DFT results

When a Mn_Sb center in LaYSbTe [R3m] (on 1 of 7 sublattice sites) is calculated with r²SCAN, the substitution energy is 5.0 eV.

We ran r2SCAN+rVV10 on a Scᵢ× center in Sc₅CSe₄ [I4/m] (30-atom supercell, referenced to the pure elements) and found that its defect formation energy is 3.8 eV.

When NbMoPt₂Al₄ [Pmm2] is calculated with GGA-PBEsol, the density of states within about 0.4 eV of the Fermi level is 0.676 states/eV per atom.

We ran PET-OMAD-S (machine-learned potential) on an Al_In center (site 1 of 3) in Pt₃In₂ [P6₃/mmc] (on 1 of 16 sublattice sites) and found that its substitution energy is -0.8 eV.